(102)-oriented Ga₂SbP surface in I4̄2d by DFT-r2SCAN -> γ_surf 0.69 J m⁻²
(112̄0)-oriented BiHgSb surface in P3m1 by DFT-r2SCAN -> γ_surf 0.28 J m⁻²
(110)-oriented Zr₂ScSb surface in I4̄ by r²SCAN+rVV10 -> γ_surf 1.39 J m⁻²
TbTi2Ga4 in I4/mmm, (101) surface by DFT-r2SCAN -> γ_surf 1.39 J m⁻²
(102)-oriented ZnCs₃Br₅ surface in I4/mcm by r²SCAN+rVV10 -> γ_surf 0.28 J m⁻²
(102)-oriented ZnCdGe₂P₄ surface in I4̄ by DFT-r2SCAN -> γ_surf 0.82 J m⁻²
(0001)-oriented HoTlTe₂ surface in R3̄m by r²SCAN+rVV10 (remark: may be polar) -> γ_surf 0.72 J m⁻²
(110)-oriented AlCd₂CuTe₄ surface in I4̄2m by r²SCAN+rVV10 -> γ_surf 0.44 J m⁻²
TmTi2Pd9 in P4/mmm, (001) surface by DFT-r2SCAN -> γ_surf 1.82 J m⁻²
(301)-oriented BiSnIn surface in Pnma by r²SCAN+rVV10 -> γ_surf 0.49 J m⁻²
(101̄4)-oriented Fe₇V₆ surface in R3̄m by DFT-r2SCAN -> γ_surf 2.69 J m⁻²
(310)-oriented thorium dicarbide surface in I4/mmm by r²SCAN+rVV10 -> γ_surf 1.60 J m⁻²